First-principles data

| compound | symmetry | theory | cell volume per atom [Å³ per atom] |
|---|---|---|---|
| trigonal Ag3Ga2 | P-3m1 | AM05 | 17.6 |